At the r2SCAN+rVV10//rev-vdW-DF2 level, bond cleavage in CH3CH2I* to yield C2H5* and I* on Ru(0001) with an acetylacetonate adlayer of 2.5 ligands nm⁻² (1.59 nm² cell, acac: acetylacetonate) (remark: the same calculation in rev-vdW-DF2 missed its lab check on clean surfaces' barriers) shows a forward barrier E_a,fwd, referenced to the adsorbed reactant of 0.22 eV and an E_TS − E(separately adsorbed products) of 1.07 eV.
At the RPBE//rev-vdW-DF2 level, the reaction Mo((CH3)3CN)2(N(CH3)2)2* → Mo((CH3)3CN)(N(CH3)2)2* + (CH3)3CN* on Mo(110) precovered with 11.4 Si per nm² (1.75 nm² cell) (remark: the surface itself rearranges; the reactant is unbound in this method, so this means little) shows a forward barrier E_a,fwd, referenced to the adsorbed reactant of 0.93 eV.